Calculated properties

## Cd3CoCr8S16 [P6_3mc], transition: Curie
r2SCAN fit to orders, Monte Carlo results
Curie point from a fit to magnetic orderings: 281 K